Calculated properties

Calculations on MnCoNi6 [#123] (+0.8% isotropic strain within the (001) plane) with MEAM (force field) yield an energy relative to the unstrained cell of 0.979 meV/atom and a mean in-plane stress, positive in tension of 1.738 GPa.

Calculations on Sr2BiTaO6 [Pmm2] with r²SCAN+rVV10 yield a calculated band gap of 1.99 eV.